Formula; Space group; System; Functional; Remark; Result
β-Mn2V2O7; C2/m; (010) surface, ending in Mn over 2 O; r2SCAN+U; -; isotropic surface stress f (tensile positive) -0.1 N/m
monoclinic HfO2; -; magnesium–sulfur complex (Mg_Hf–S_O); HSE06; shallow levels aren't counted; lowest stable q -2 e